## α-cristobalite SiO$_{2}$ (101) with silanol number α$_{OH}$ = 4.9 nm⁻² (single silanols), C atom (in C9H24HfN3O3; bonded to 2 H, N and C; one of 2 alike) of the adsorbed product of the step O-Hf(NEtMe)3* + O3 → O-Hf(NEtMe)2(NMeCHMe-OOOH)* (earlier: Hf(NEtMe)4 binds at O-H and loses NEtMe as HNEtMe), coverage 0.61 per nm²
PBEsol ΔSCF on r²SCAN+rVV10 geometries results
remark: its lab check passed, but had no case like this; the product may have lower forms
core-level C 1s binding energy (from the vacuum level of the adsorbate-free surface, calibrated to one measured line): 290.75 eV

## hydroxylated monoclinic-phase HfO$_{2}$ (-111), OH site density 2.3 per nm² terminal plus 2.3 per nm² bridging, reaction OH* + CF3COOH → O2CCF3* + H2O (surface group's replacement), 1.31 nm² cell
HSE06-D3(BJ)//r²SCAN+rVV10 results
remark: not checked against measurements; a barrierless path may exist; a higher saddle may lie on the way; the saddle covers only a later part of the step; the saddle may be that of another motion
activation barrier (from the start of the path): 0.01 eV
transition-state energy (relative to the separated reactants): -1.77 eV
reverse barrier (from the adsorbed products): 0.30 eV
overall barrier (largest rise from any state to a later one, desorption included): 1.13 eV

## gas-phase ion-pair formation e⁻ + RuCpH(CO) → RuCpH⁻ + CO⁺ + e⁻
PBE0-D3(BJ)//ωB97X-D3(BJ) results
remark: not checked against measurements; a ground state's spin is unsure
thermochemical threshold energy at 0 K: 15.74 eV

## the reaction MoOBr3* → MoOBr2* + Br* on Mo(111)
r²SCAN+rVV10//rev-vdW-DF2 results
remark: this method puts whole depositions too far uphill
reaction energy (each species adsorbed separately): -1.94 eV

## the reaction CH3C(O)N* → CH3CO* + N* on Co(0001)
harmonic transition-state theory on r²SCAN+rVV10//rev-vdW-DF2 results
remark: the same calculation in rev-vdW-DF2 missed its lab check on barriers
log10 of the forward rate constant in s⁻¹ (200 °C): -1.0
log10 of the forward rate constant in s⁻¹ (300 °C): 1.3
log10 of the forward rate constant in s⁻¹ (400 °C): 2.9
log10 of the backward rate constant in s⁻¹ (300 °C, per site at unit coverages): 8.0

## gas-phase ion-pair formation e⁻ + SeH(OEt) → Se(OEt)⁺ + H⁻ + e⁻
PBE0-D3(BJ)//ωB97X-D3(BJ) results
remark: not checked against measurements
thermochemical threshold energy at 0 K: 10.78 eV

## In-Zn-O in the amorphous phase (In:Zn at. ratio 1:2), Zn atom (bonded to 4 O; 3.44 Å from the defect) at an O vacancy holding two H (charge +2; as one H on metal and a hydroxyl; the missing O was bonded to 2 In and 2 Zn; nearest metals Zn at 1.9 Å, In at 2.0 Å, In at 2.3 Å, Zn at 3.0 Å and Zn at 3.5 Å)
r2SCAN meta-GGA results
remark: not checked against measurements; a learned potential made the glass; without the cell's charged background, about 0.2 eV higher per unit of positive charge; with the core hole its sign may differ
initial-state Zn 1s binding-energy shift (relative to its element's mean in the defect-free film): -0.07 eV
initial-state Zn 1s binding-energy shift (relative to the same atom without the defect): -0.03 eV

## wurtzite InN (P63mc), Mo on In's site
r2SCAN meta-GGA results
distance from the Mo atom to its nearest neighbour, N (charge +3): 1.88 Å
displacement of the Mo atom from the lattice site (charge +3): 0.01 Å

## SiHOCH(CH2N(CH3)2)(CH3) adsorbed on Ni/Si-terminated NiSi(111)
r²SCAN+rVV10//rev-vdW-DF2 results
remark: the same calculation in rev-vdW-DF2 missed its lab check; the surface itself rearranges
formation energy (against CH4(g), NH3(g), H2O(g), SiH4(g) and H2(g)): 2.56 eV

## polar orthorhombic (Pca21) HfO2 with Ca on 6.25% of the cation sites and compensating vacancies on 3.12% of the O sites, (111) film at +2% biaxial strain, one quasi-random Hf30Ca2O62 cell, single domain, axis 1 the long one and 3 along the polarization as counted from fluorite
DFT-LDA results
remark: not checked against measurements
elastic constant C44: 72 GPa
elastic constant C55: 62 GPa
elastic constant C66: 92 GPa

## perfect crystal of fcc Ir, pulled normal to (113) at 0 K with the lateral lattice held and no shear, in its smallest cell, which allows no slip
r2SCAN meta-GGA results
mean lateral stress (at the highest normal stress, tension positive): 26.3 GPa

## In-Ga-O in the amorphous phase (In:Ga at. ratio 1:1), O atom (neighbours In at 2.14 Å (which has 5 O), In at 2.19 Å (6 O), In at 2.23 Å (6 O), In at 2.26 Å (6 O); 2.36 Å from the defect) at an O vacancy (charge +2; the missing O was bonded to 2 In and 1 Ga; nearest metals In at 2.1 Å, Ga at 2.5 Å, In at 2.6 Å, In at 3.2 Å and In at 3.3 Å)
LAK on r²SCAN geometries results
remark: such values missed their lab check; a learned potential made the glass; includes a lasting rearrangement of the glass
quadrupole coupling C_Q of ¹⁷O: -2.00 MHz
field-gradient asymmetry η: 0.17

## homogeneous gas reaction in which TiF$_{4}$ and BCl$_{3}$ swap ligands to yield TiClF$_{3}$ and BCl$_{2}$F
r²SCAN-D4//ωB97X-D3(BJ) results
remark: not checked against measurements
reaction enthalpy at 298 K: -34.1 kJ/mol

## romarchite (tin monoxide), Na at an interstitial site
r²SCAN+rVV10 results
Bader charge of the Na atom (defect charge +1): 0.80 e

## 3C-silicon carbide (F-43m), Sn at the C position, in the growth that favours it most, with chemical potentials relative to the elements of 0 eV for Sn and -0.59 eV for C
r²SCAN with HSE06 band edges results
remark: not converged with the cell's size; not checked against measurements
formation energy with Fermi level at valence band top (charge +2): 6.05 eV
formation energy with Fermi level at valence band top (charge +1): 6.73 eV
formation energy with Fermi level at valence band top (charge 0): 7.84 eV
formation energy with Fermi level in mid gap: 7.84 eV

## bare Cu(111) substrate, ordered monolayer of the carboxylic acid C12H22O2 (R-COOH → RCOO* + ½ H2, R = undec-10-enyl)
optB88-vdW on rev-vdW-DF2 geometries results
remark: not checked against measurements; a small difference, which magnifies errors
reaction energy per added molecule (on going from 3.64 to 4.55 per nm², negative if favourable): -2.0 eV
reaction energy per added molecule (on going from 4.55 to 5.21 per nm², negative if favourable): -1.9 eV

## clean ruthenium (0001) surface, reaction Hf(OtBu)4 → Hf(OtBu)3* + OtBu* (Hf(OtBu)4 = tetrakis(tert-butoxo)hafnium) at a full inhibitor layer of pyridine (bound by pyridine → pyridine*; 2.5 per nm²), less one molecule per cell,, 1.57 nm² cell
optB88-vdW//r²SCAN+rVV10 results
remark: not checked against measurements; from a constrained structure, not a true saddle
transition-state energy (relative to the separated reactants): -0.28 eV
activation barrier (from the adsorbed state): 0.95 eV
shift of the transition-state energy by the inhibitor (inhibited less uninhibited surface, each at its best site): 1.65 eV

## the gas-phase ligand exchange IrCl3 + Zn(C2H5)2 → Ir(C2H5)Cl2 + Zn(C2H5)Cl
transition-state theory with Eckart tunneling on ωB97M-V//ωB97X-D3(BJ) results
remark: not checked against measurements; overstated, as the saddle lies below the reactants; strong spin-orbit coupling is left out
log10 of the reaction probability per collision (100 °C, high-pressure limit): 0.0
log10 of the reaction probability per collision (200 °C, high-pressure limit): -0.1
log10 of the reaction probability per collision (300 °C, high-pressure limit): -0.5
log10 of the reaction probability per collision (400 °C, high-pressure limit): -1.3

## NH$_{2}$/NH-terminated amorphous Si$_{3}$N$_{4}$ (4.3 NH$_{2}$/nm², 4.3 NH/nm²), reaction Ru(tmm)(CO)3 → Ru(tmm)(CO)2* + CO (Ru(tmm)(CO)3 = tricarbonyl(trimethylenemethane)ruthenium) at a full inhibitor layer of pivalic acid (bound by tBuCOOH + NH2* → C5H9O2* + NH3; 3.4 per nm²), less one molecule per cell,, 1.16 nm² cell
optB88-vdW//r²SCAN+rVV10 results
remark: not checked against measurements; its edge-sharing tetrahedra may be unusually reactive; one patch of a glass that a learned potential made; the slab has a lower form
reaction energy (from the separated reactants to the adsorbed products): 0.94 eV
reaction energy (from the separated reactants to the separated products): 0.96 eV

## clean tungsten (110) surface, reaction Hf(NMe2)4 → C8H23HfN4* + H* (by C-H scission; Hf(NMe2)4 = tetrakis(dimethylamido)hafnium) at a full inhibitor layer of (diethylamino)trimethylsilane (bound by SiMe3(NEt2) → SiC7H18N* + ½ H2; 2.0 per nm²), less one molecule per cell,, 1.48 nm² cell
r²SCAN+rVV10 results
remark: not checked against measurements
reaction energy (from the separated reactants to the adsorbed products): -2.84 eV

## amorphous In-Ga-Zn oxide (In:Ga:Zn = 3:1:2), O atom (bonded to 2 In and 1 Zn at 1.99 to 2.07 Å), defect-free, quenched sample 6
r²SCAN with semicore states results
remark: such values missed their lab check; a learned potential made the glass
quadrupole coupling C_Q of ¹⁷O: -4.44 MHz

## hydrogen interstitial solute in the (112)[1-10] symmetric tilt grain boundary of WSi$_{2}$ with the C11b structure, one solute atom per 0.82 nm²
RPBE results
remark: not checked against measurements
Rice-Wang change in the work of separation per solute atom (negative if embrittling) (solute at its most stable site on either fracture surface): -0.79 eV

## hydrogenated amorphous silicon carbonitride (SiCN:H) with 39% H (modelled as Si36N22C28H54), reaction Si-CH3 + NH3 → Si-NH2 + CH4 of one molecule with one Si-CH3 bond, at one 1.86 Å bond picked for a low transition state, with the attacked Si bonded to 2 N and 2 C, and the leaving C to 3 H and 1 Si at angles of 110°, 111° and 112° to the bond
PBE0-D3(BJ) on r²SCAN+rVV10 geometries results
remark: barely checked against measurements; the glass is a bond-switching model; probably about 0.2 eV too low, to judge by coupled cluster on molecules
transition-state energy (relative to the free gas and the empty glass): 1.72 eV
activation barrier (from the molecule's lowest state beside the bond): 2.09 eV

## gaseous SnBr2I, name: dibromoiodotin
CCSD(T)//ωB97X-D3(BJ) results
remark: not checked against measurements
vertical ionization energy: 8.67 eV
adiabatic ionization energy: 8.00 eV
adiabatic electron affinity: 4.01 eV

## lone Bi atom on a substrate-free pristine 1T-TiS$_{2}$ single layer
HSE06+rVV10 on r²SCAN+rVV10 geometries results
remark: not checked against measurements; assumes that the spin changes freely
barrier to pass through the sheet from where it lands: 3.53 eV

## bare β-Ga2O3(010), reaction Ga(CH3COO)2* + CH3COOH(g) → Ga(CH3COO)3* + H* (on O) at a top Ga atom (originally bonded to 3 O), 1.37 nm² cell
HSE06-D3(BJ)//r²SCAN+rVV10 results
remark: not checked against measurements; a state may be metastable; the surface is metastable, as it has a lower form
reaction energy of the ligand's uptake: -1.91 eV

## amorphous ZrO$_{2}$/amorphous Al$_{2}$O$_{3}$ heterostructure, O atom (bonded to 1 H at 0.96 Å and 3 Zr at 2.21 to 2.40 Å; bonded to the added H; 0.5 Å into the amorphous ZrO2 from the interface) at interstitial H (charge +1; at the interface) in a stack
HSE06 ΔSCF results
remark: atoms' shifts narrowly missed their lab check; one small model of the interface
core-level O 1s binding-energy shift (relative to the mean line inside the amorphous ZrO2 without the defect): 2.66 eV

## amorphous InGaZnO4 of low density (4.75 g/cm³), Zn atom (bonded to 4 O; 3.92 Å from the defect) at an O vacancy holding one H (charge +1; as H on metal; the missing O was bonded to 1 In and 2 Ga; nearest metals In at 2.0 Å, Ga at 2.7 Å, Ga at 2.9 Å, Zn at 3.2 Å and Zn at 3.3 Å)
LAK on r²SCAN geometries results
remark: such values missed their lab check; a learned potential made the glass; includes a lasting rearrangement of the glass
quadrupole coupling C_Q of ⁶⁷Zn: 25.6 MHz

## gas-phase reaction TiCl4 + H2O → TiCl3(OH) + HCl
r²SCAN-D4//PBE0-D3(BJ) results
remark: not checked against measurements; the barrier from the reactants' complex may be much higher
activation enthalpy at 298 K (one step, from separated reactants): 30.3 kJ/mol

## Fd-3m Si_(1−x)In_x with x = 1.56% (7.7×10²⁰ substitutional In atoms per cm³), periodic array of neutral dopants, at the undoped r2SCAN lattice, no spin-orbit coupling
r2SCAN meta-GGA results
remark: not checked against measurements
band velocity relative to the undoped band's (corrected for the array's band folding, at the Fermi surface): 0.96
spectral weight kept by the unfolded band (at the Fermi surface): 71 %
share of the band on In (at the Fermi surface): 11 %
share of the band on the replaced atom before doping (at the Fermi surface): 1.6 %

## diamond (carbon), Li at an interstitial site, charge +1, no free-carrier scattering, 1e20 defects/cm³
HSE06 (partly with r²SCAN force constants) + T-matrix and Boltzmann transport results
remark: the same calculation in r2SCAN missed its lab check on dopants that give free carriers; from a small supercell, whose images affect the defect strongly
lattice thermal conductivity at 200 K: 3470 W/(m K)
lattice thermal conductivity at 400 K: 1030 W/(m K)
lattice thermal conductivity at 600 K: 700 W/(m K)

## the reaction CHNH2* → NH2* + CH* on Si-terminated CoSi2(111)
rev-vdW-DF2 results
remark: this method missed its lab check
activation barrier from the adsorbed reactant: 0.87 eV